Computed values

crystal; system; theory; remark; result
hydroxylated α-cristobalite SiO₂(101) with 4.9 single silanols per nm²; "reaction O-Hf(C5H5)(NMe2)2* + NH3 → O-Hf(C5H5)(NH2)(NMe2)* + HNMe2 (co-reactant's ligand exchange; following O-H* + HfCp(NMe2)3 → O-Hf(C5H5)(NMe2)2* + HNMe2; the grafted Hf is bonded to one O of the surface), 1.63 nm² surface cell"; HSE06-D3(BJ)//r²SCAN+rVV10; "r2SCAN+rVV10 missed its lab check on barriers; a higher saddle may lie on the way; a lower path may exist"; "ΔE‡ (from the adsorbed state) 1.23 eV; TS energy vs. separated reactants 0.51 eV"
Si(100)-(2×1), with one H on each dimer atom; etch step (*Si)2(*SiH)Si(OH) + H2O(g) + H2O(g) → (*Si)2Si(OH)2 + *SiH2 + H2O(g) (H2O breaking the Si-Si dimer bond, with a second H2O as the proton's relay), 1.18 nm² cell; r²SCAN+rVV10; this method missed its lab check on barriers; "barrier height measured from the adsorbed state 1.27 eV; ETS relative to the separated reactants 0.36 eV; reverse barrier from the adsorbed products 1.73 eV"